1. RuOF4 + BH3 → RuH(O)F3 + BH2F (gas-phase ligand exchange): ωB97X-D3(BJ) (remark: a species has a lower, rearranged form) newly formed Ru–H bond distance in product 1 1.56 Å, Mayer bond order (MBO) of the newly formed Ru–H bond in the first product 0.89, Hirshfeld partial charge on the Ru atom of the first product 0.88 e
2. gas-phase reaction Ru(EtCp)(dmpd) + SiH(NH2)3 → RuH(dmpd) + Si(NH2)3(cyclo[C(CH2CH3)CHCHCHCH]), second reactant: a molecular model of a hydride on nitride; surface modeled: silicon nitride; dmpd: 2,4-dimethylpentadienyl: ωB97X-D3(BJ) newly formed Ru–H bond distance in product 1 1.64 Å, Mayer bond order (MBO) of the newly formed Ru–H bond in the first product 0.88, Hirshfeld partial charge on the Ru atom of the first product 0.33 e, length of the newly formed Si–C bond in the second product 1.92 Å, second-product Mayer bond order for the newly created Si–C bond 0.85, Hirshfeld charge on Si in the second product 0.45 e
3. gaseous RuHF5: PBE0-D3(BJ) (remark: a species has a lower, rearranged form) coordination bond length Ru-H, central atom to ligand 1.560 Å, minimum Ru-F distance from the central atom to a ligand 1.821 Å, r_max(Ru–F), central atom to ligand 1.859 Å, IAO charge on the central Ru 1.97 e, QTAIM atomic charge q(Ru) at the central atom 2.31 e
4. gaseous RuH2F2⁻, doublet, anion of: difluorodihydridoruthenium: ωB97X-D3(BJ) distance from central Ru to ligand H 1.563 Å, distance from central Ru to ligand F 1.971 Å, ∠F–Ru–F 152 °, angle between the Ru–F and Ru–H bonds 99 °, ∠H–Ru–H 96 °
5. the gas-phase ligand exchange RuCl4 + BH3 → RuHCl3 + BH2Cl: ωB97X-D3(BJ) (remark: a ground state's spin is unsure) newly formed Ru–H bond distance in product 1 1.52 Å, Mayer bond order (MBO) of the newly formed Ru–H bond in the first product 0.95, Hirshfeld partial charge on the Ru atom of the first product 0.44 e
6. gaseous RuH(CO)3⁻, singlet, anion of: tricarbonylhydridoruthenium: ωB97X-D3(BJ) d(Ru–H) 1.696 Å, minimum Ru–C distance between central atom and ligand 1.870 Å, max. central atom-ligand distance d(Ru-C) 1.885 Å, minimum bond angle θ(C–Ru–C) 95 °, largest C–Ru–C bond angle 133 °, smallest angle between Ru–C and Ru–H bonds at the same Ru atom 87 °
7. reactant complex for gas-phase abstraction from RuF5 by atomic hydrogen to give RuF4 and HF, quintet: ωB97X-V length of the additional Ru-H bond between the two reactants 1.98 Å, Ru–H Mayer BO (additional inter-reactant bond) 0.37, Hirshfeld partial charge summed over the first reactant's atoms -0.18 e, net spin population on the first reactant fragment 3.37
8. RuF5 + AlH(CH3)2 → RuHF4 + Al(CH3)2F (gas-phase ligand exchange): ωB97X-D3(BJ) newly formed Ru–H bond distance in product 1 1.55 Å, Mayer bond order (MBO) of the newly formed Ru–H bond in the first product 0.93, Hirshfeld partial charge on the Ru atom of the first product 0.88 e, length of the newly formed Al–F bond in the second product 1.67 Å, second-product Mayer bond order for the newly created Al–F bond 1.06, Hirshfeld charge on Al in the second product 0.65 e
9. gaseous RuHF2, name: difluorohydridoruthenium: ωB97X-D3(BJ) d(Ru–H) 1.554 Å, distance from central Ru to ligand F 1.854 Å, ∠F–Ru–F 169 °, angle between the Ru–F and Ru–H bonds 96 °
10. gaseous RuHCl⁺, quartet, cation of: chlorohydridoruthenium: ωB97X-D3(BJ) d(Ru–H) 1.545 Å, d(Ru–Cl) 2.099 Å, angle between the Ru–Cl and Ru–H bonds 87 °
11. gaseous RuH2Cl2⁻, doublet, anion of: dichlorodihydridoruthenium: ωB97X-D3(BJ) distance from central Ru to ligand H 1.534 Å, distance from central Ru to ligand Cl 2.317 Å, ∠Cl–Ru–Cl 167 °, angle between the Ru–Cl and Ru–H bonds 95 °, ∠H–Ru–H 71 °
12. gas-phase ligand exchange Ru(EtCp)2 + AlH3 → RuH(EtCp) + AlH2(EtCp): ωB97X-D3(BJ) newly formed Ru–H bond distance in product 1 1.66 Å, Mayer bond order (MBO) of the newly formed Ru–H bond in the first product 0.91, Hirshfeld partial charge on the Ru atom of the first product 0.29 e, length of the newly formed Al–C bond in the second product 2.22 Å, second-product Mayer bond order for the newly created Al–C bond 1.87, Hirshfeld charge on Al in the second product 0.39 e
13. gaseous RuH(PF3)2, name: hydridobis(trifluorophosphine)ruthenium: ωB97X-D3(BJ) d(Ru–H) 1.547 Å, distance from central Ru to ligand P 2.139 Å, angle between the Ru–H and Ru–P bonds 84 °, ∠P–Ru–P 100 °